Calculated properties

[LC-ωPBE-D3(BJ)/SMD//B3LYP-D4] Si–O bond-breaking reaction of the SiO2 model cluster Si(OSiH3)3-OH with HF and AcOH in water, 3 further explicit waters, etchant at 1 mol/L, its parts already together, associative path (remark: this method missed its lab check): Gibbs energy change ΔG for forming the prereaction complex from the separated reactants at 25 °C = 26.0 kJ/mol, activation free energy ΔG‡ from the isolated reactants to TS1 at 25 °C (H transfer with formation of the Si-F bond) = 57.8 kJ/mol, ΔG(INT1, adduct) at 25 °C relative to separated reactants = 44.7 kJ/mol, second-intermediate free energy referenced to the free reactants (adduct, 25 °C) = 29.8 kJ/mol, ΔG(TS3, Si–O cleavage) vs. separated reactants at 25 °C = 36.7 kJ/mol, relative free energy of the product complex (PC) at 25 °C, with the sum of the isolated reactants set to zero = 8.6 kJ/mol
[HSE06 on r²SCAN geometries] low-density a-InGaZnO4 (ρ = 5.24 g/cm³), O atom (bonded to 2 In, 1 Ga and 1 Zn; 2.87 Å from the defect) at an O vacancy holding two H (charge +2; as one H on metal and a hydroxyl; the missing O was bonded to 2 Ga and 1 Zn; nearest metals Ga at 1.9 Å, Ga at 1.9 Å, Zn at 2.6 Å, In at 3.6 Å and Ga at 3.8 Å) (remark: such values missed their lab check; a learned potential made the glass): oxygen-17 quadrupolar coupling C_Q = -2.28 MHz
[RPBE//r²SCAN+rVV10] RuAl(110) with 4.0 bromine atoms per square nanometre on the terrace, etch step *AlBr + *Br → AlBr2(g) (the Al is an adatom, and takes Br from the terrace), 1.00 nm² cell (remark: not checked against measurements; its electronic state is in doubt; other bonds change too; r2SCAN+rVV10's magnetism here may be an artefact; the saddle may be that of another motion): activation energy E_a = 0.93 eV, reverse barrier from the adsorbed products = 0.97 eV
[HSE06 on r²SCAN geometries] a-In–Ga–Zn–O with cation ratio In:Ga:Zn = 1:4:1, hydroxyl's H at interstitial H (charge -1; with two electrons trapped on metals) (remark: such values missed their lab check, which had only other elements; a learned potential made the glass; some sites may ionize in a larger cell; some sites include a lasting rearrangement of the glass; most sites are probably less stable than at charge +1): avg. absolute ²H QCC (C_Q, 8 sites) = 0.233 MHz, ²H nuclear quadrupole coupling constant C_Q (absolute value, minimum over 8 sites) = 0.200 MHz, max abs(C_Q) for ²H over 8 sites = 0.298 MHz, 1σ variation over 8 sites in the unsigned ²H NMR quadrupolar coupling C_Q = 0.040 MHz
[r²SCAN+rVV10] gaseous pyridine, C atom (bonded to H, N and C; one of 2 alike), isolated molecule: internuclear distance of the carbon-hydrogen bond = 1.09 Å, internuclear distance of the carbon-nitrogen bond = 1.33 Å, internuclear distance of the carbon-carbon bond = 1.39 Å
[HSE06-D3(BJ)//r²SCAN+rVV10] hydroxylated (101) surface of α-cristobalite SiO2, 4.9 OH nm⁻², all single silanols, reaction Al-O-H* + Hf(NMe2)4 → Al-O-Hf(NMe2)3* + HNMe2 (next cycle's ligand exchange; following O-H* + AlMe3 → O-AlMe2* + CH4 and then O-AlMe2* + H2O → O-AlMe(OH)* + CH4 and then O-AlMe(OH)* + H2O → O-Al(OH)2* + CH4; the grafted Al is bonded to one O and one OH of the surface), 1.63 nm² cell (remark: r2SCAN+rVV10 missed its lab check on barriers; a barrierless path may exist; a higher saddle may lie on the way; a lower path may exist; other bonds change too): activation energy from the adsorbed state = 0.70 eV, E_TS − E(separated reactants) = -1.44 eV, reverse barrier from the adsorbed products = 0.82 eV, max(E_j − E_i) over all states i and later states j of the reaction path, including the desorbed state = 1.54 eV
[HSE06 + Boltzmann transport with a constant relaxation time] cubic LiIrGa2 (space group No. 225), r2SCAN structure (remark: the same calculation in r2SCAN missed its lab check on Hall coefficients for a constant mean free path): initial slope dρ_H/dB of the ordinary Hall resistivity at 295 K (negative if electron-like) = 1.05 ×10⁻¹⁰ m³/C
[DD-PBE0 on HSE06 geometries] hafnon (hafnium orthosilicate), V_Hf, charge +1, spin 1/2, about C1 symmetry, nucleus: O with 1 Si at 1.63 Å and 2 Hf at 2.12 to 2.33 Å, 2.68 Å from the atom with the most spin (remark: the state is in doubt): ¹⁷O isotropic hyperfine coupling constant = -9.48 MHz, ¹⁷O anisotropic hfi parameter (A∥ − a)/2 = -7.24 MHz, electric quadrupole interaction constant eQV_zz/h of O-17 = 2.99 MHz, net spin within the atom's Voronoi cell = 0.038 electrons
[DFT (r2SCAN)] InGaZnO4 (R3m) with Sc on 6.25% of the In sites (7.7×10²⁰ cm⁻³), crystal with Ga and Zn in separate layers, periodic array of neutral dopants, at the undoped r2SCAN lattice, no spin-orbit coupling (remark: not checked against measurements): conduction electron group velocity as a fraction of the undoped band's at the filling level for one electron per dopant atom, corrected for folding by the dopant superlattice = 1, unfolded conduction band (CB) weight at the Fermi level for an electron density equal to the dopant density = 98 %, proportion of conduction-band wavefunction weight on Sc sites at E_F assuming one electron per dopant = 0.4 %, projected weight of the undoped conduction band on the atom to be replaced, at the level one electron per dopant would reach = 1.8 %
[r²SCAN-D4/SMD//B3LYP-D4] Si–O bond-breaking reaction of the H2F3⁻ anion with the silylated oxide or low-κ film model cluster Si(CH3)3-OSi(OH)3 in water, 3 further explicit waters, etchant at 1 mol/L, direct path with no adduct (remark: this method missed its lab check): Gibbs energy change ΔG for forming the prereaction complex from the separated reactants at 25 °C = 0.6 kJ/mol, G(TS) − G(separated reactants) for Si–F bond making, Si–O bond breaking and 2 H transfers at 25 °C = 73.5 kJ/mol, relative free energy of the product complex (PC) at 25 °C, with the sum of the isolated reactants set to zero = 0.8 kJ/mol
[PBE0-D3(BJ)/SMD//B3LYP-D4] aqueous cleavage of the In-N bond of [In(OH)3-NH2]⁻ (a cluster model of InN in an alkali) by acid hydrolysis with H3O⁺, 3 further explicit waters, etchant at 1 mol/L, hydrolysis (remark: this method missed its lab check; the metal has fewer neighbors than in many solids, so may react far more easily than its film; the metal may hold too few waters; ωB97M-V's barriers on metals are below measured ones): largest free energy barrier at 25 °C measured from the reactants or any preceding minimum = 40.9 kJ/mol, log10 of the Eyring rate constant per bond (s⁻¹) at 25 °C and 1 M etchant = 5.6
[scalar-relativistic r²SCAN] an isolated pair of neutral N and Tl atoms, lowest electronic state found, relative to the separate atoms (remark: not checked against measurements): two-body interaction energy at 0.5 Å separation = 902.3 eV, two-body interaction energy at 0.6 Å separation = 502.1 eV, two-body interaction energy at 0.7 Å separation = 288.9 eV
[optB88-vdW//rev-vdW-DF2] COOH on the methylcyclopentadienyl-modified Ir(111) slab (initial MeCp surface density 1.9 per nm²), 1.61 nm² cell (remark: the same calculation in rev-vdW-DF2 missed its lab check on clean surfaces): formation energy relative to H2O(g), CH4(g) and H2(g) = 0.89 eV
[RPBE] PdIn (space group Pm-3m): lattice parameter along the a axis = 3.3396 Å [experiment: a = 3.249 Å (B2)]
[DFT (r2SCAN)] SnO2 (P42/mnm) with Si on 4.17% of the Sn sites (1.1×10²¹ cm⁻³), periodic array of neutral dopants, at the undoped r2SCAN lattice, site symmetry mmm (remark: not checked against measurements): mean radius R_1 of the first coordination shell of Si = 1.858 Å, shortest distance from Si to an atom in its first coordination shell = 1.847 Å, longest bond length around Si = 1.881 Å, deviation of the silicon position from the ideal site = 0.00 Å, mean bond distance between the atom to be replaced and its first neighbours in the perfect host crystal = 2.064 Å
[optB88-vdW//rev-vdW-DF2] AlI3* dissociation to AlI2* + I* at the (110) surface of molybdenum (remark: the same calculation in rev-vdW-DF2 missed its lab check; the barrier may be too low, as DFT didn't follow the whole path; it probably has a faster way to split; no saddle, as the path falls straight to the products; a reactant or product has no intact minimum): maximum energy along the proposed reaction path, relative to the gas-phase reactant = -4.16 eV
[DFT (PBEsol)] polar orthorhombic (Pca21) HfO2 with Mg on 3.12% of the cation sites and compensating vacancies on 1.56% of the O sites, (111) film at 0% biaxial strain, one quasi-random Hf31MgO63 cell, single domain, axis 1 the long one and 3 along the polarization as counted from fluorite (remark: not checked against measurements): elastic stiffness C11 = 371 GPa, elastic stiffness C22 = 385 GPa, elastic stiffness C33 = 384 GPa, elastic stiffness C23 = 128 GPa, elastic stiffness C13 = 114 GPa, elastic stiffness C12 = 143 GPa
[transition-state theory on optB88-vdW//r²SCAN+rVV10] bare Co(0001) slab, reaction [C4H9S]* + Ru(EtCp)2 → EtCp* + [C4H9S]Ru(EtCp) (Ru(EtCp)2 = bis(ethylcyclopentadienyl)ruthenium) at a full inhibitor layer of butanethiol (bound by BuSH → C4H9S* + ½ H2; 6.1 per nm²), less one molecule per cell,, 1.47 nm² cell, gas at 10 Pa (remark: not checked against measurements; a structure isn't fully relaxed; an inhibitor lifts off the surface, over an unknown barrier; from a constrained structure, not a true saddle; the final products' energy is unknown; with estimated vibrations): log10 of the net rate per site in s⁻¹ at 150 °C, ignoring competing reactions = -35.8, log10 of the net rate per site in s⁻¹ at 250 °C, ignoring competing reactions = -29.2, log10 of the net rate per site in s⁻¹ at 350 °C, ignoring competing reactions = -24.7
[harmonic transition-state theory on rev-vdW-DF2] CHNH_ads → HCN_ads + H_ads on aluminum-terminated Al3Ta(110) (remark: this method missed its lab check on barriers): log10 of the rate constant of the forward reaction in s⁻¹ at 200 °C = -0.9, log10 of the rate constant of the forward reaction in s⁻¹ at 300 °C = 1.5, log10 of the rate constant of the forward reaction in s⁻¹ at 400 °C = 3.2, 300 °C reverse rate constant per site at unit coverages, log10(k/s⁻¹) = 4.7
[r²SCAN+rVV10] Ru(0001) (clean), band of the antisymmetric deformation of CH3 bonded to Ru and Si (the lower in wavenumber of 2 such; 2 modes per cell) at the reacting site before the step Cl* + SiMe3* → SiMe3Cl (earlier: SiMe3Cl dissociates at its bond to Cl), 1.0 nm² cell (remark: such values missed their lab check in r2SCAN+rVV10): lowest harmonic frequency in the band = 1321 cm^-1, highest harmonic frequency in the band = 1340 cm^-1
[RPBE//rev-vdW-DF2] the reaction HCl* → Cl* + H* on Si-terminated tetragonal MoSi2(112) precovered with 3.2 CH per nm², 1.24 nm² cell (remark: any barrier to entering the layer is left out): transition-state energy referenced to the vapor-phase reactant = 0.08 eV
[DFT (r2SCAN)] m-hafnium dioxide, Ir_i, in its lowest form at each charge (remark: not checked against measurements): (+2/+1) CTL above the VBM = 1.62 eV, pressure coefficient of the (+2/+1) charge transition level with respect to the valence band edge = 12 meV/GPa, shift per unit pressure of the (+2/+1) trap depth measured from the conduction band edge, E_C − E_T = -7 meV/GPa
[r²SCAN+rVV10] Gd-doped wurtzite GaN with Gd on 16.7% of cation sites, (0001) film at +2% biaxial strain, one quasi-random Ga40Gd8N48 cell, lowest unconstrained path found for polarization reversal in 48 formula units (remark: 4f levels left out): volume per cation at the transition state = 25.53 Å³, saddle-point c/a ratio = 1.560, calculated band-gap energy (at the transition state) = 1.81 eV
[HSE06 on r²SCAN geometries] amorphous Ga-Zn mixed oxide with a molar Ga-to-Zn ratio of 5:1, O atom (neighbours Ga at 1.84 Å (which has 5 O), Zn at 1.89 Å (4 O), Zn at 1.90 Å (3 O); 2.58 Å from the defect) at an O vacancy holding two H (charge +1; as two H on metals; the missing O was bonded to 2 Ga and 2 Zn; nearest metals Ga at 2.0 Å, Zn at 2.0 Å, Zn at 2.3 Å, Ga at 2.4 Å and Ga at 3.3 Å) (remark: a learned potential made the glass; this form is never the stable one in HSE06): spin-up minus spin-down s-electron count in the atomic PAW sphere = 0.003 electrons, p-projected spin density integrated over the atomic PAW sphere = 0.074 electrons
[ωB97X-D3(BJ)] the gas-phase protolysis MoOF4 + N2H4 → MoO(NH2NH)F3 + HF: length of the newly formed Mo–N bond in the first product = 1.97 Å, Mayer bond order of the first product's new molybdenum–nitrogen bond = 1.54, Hirshfeld charge of Mo in the first product = 0.97 e, H-F bond length in the second product (bond formed by the reaction) = 0.93 Å, Mayer bond order between the newly bonded H and F atoms in the second product = 0.97
[LDA + Kubo-Greenwood on PBEsol geometries] cubic RuSi (ruthenium monosilicide) (space group No. 221), antisite disorder, long-range order parameter 0.75, where 1 is ordered and 0 random, atoms at rest, averaged over directions (remark: not checked against measurements; the true value may be far higher, owing to localization; the lattice partly rebuilt itself on relaxing; a cell changed shape, which a film might not allow; not fully relaxed): residual resistivity ρ_0 = 270 uOhm cm
[optB88-vdW//rev-vdW-DF2] SiF2I_ads → SiFI_ads + F_ads on silicon-terminated Mo3Si(110) (remark: the same calculation in rev-vdW-DF2 missed its lab check): forward activation barrier from the adsorbed reactant = 0.85 eV
[rev-vdW-DF2] NiCp2 adsorbed on Ni/Si-terminated NiSi(111) precovered with 1.3 (Cp) per nm², 1.54 nm² cell: total net Bader charge summed over the adsorbate atoms = -1.07 e, adsorption-induced work function change = -0.04 eV, ω_max of the adsorbate (harmonic) = 3156 cm^-1
[PBE0-D3(BJ)/SMD//B3LYP-D4] reaction NH2OH + SiF(NH2)2(NHSiH3) → SiF(NH2)2(ONH2) + SiH3(NH2) in aqueous solution, undissociated molecules at 1 mol/L in pure water, no explicit solvent (remark: checked against only a few measurements): ΔG_rxn at 25 °C = -20.6 kJ/mol
[r²SCAN+rVV10] (Al, F) co-doped rutile TiO2 with 1 Al replacing Ti and 1 F replacing O in 8 formula units, lowest arrangement found, (110) film clamped to the lattice of MoO2, space group P1 (remark: not checked against measurements): fraction of O character at the top of the valence band = 0.93, fraction of Ti character at the top of the valence band = 0.06, CBM Ti fraction = 0.92, CBM O fraction = 0.08
[rev-vdW-DF2//r²SCAN+rVV10] H-passivated GaN(0001), except at the reaction site, reaction In(CH3)3(g) + NH2* → NH(In(CH3)2)* + CH4(g) (exchange with a surface group; the two bonds swap partners) at a surface Ga atom, H on three top atoms in four, a neighbouring Ga bears H, 1.05 nm² cell (remark: not checked against measurements; a higher saddle may lie on the way; the saddle covers only a later part of the step; the surface rearranged as it relaxed): activation barrier from an intermediate = 1.74 eV, E_TS − E(separated reactants) = -0.67 eV, backward barrier from an intermediate = 0.65 eV, max(E_j − E_i) over all states i and later states j of the reaction path, including the desorbed state = 1.74 eV
[r²SCAN+rVV10+SOC] Al on W's site in free-standing monolayer 2H-WSe2 (remark: such values missed their lab check): (-1/-2) CTL above the VBM = 1.56 eV, (-1/-2) CTL below the CBM = -0.15 eV, vacuum-referenced (-1/-2) charge transition level = -3.53 eV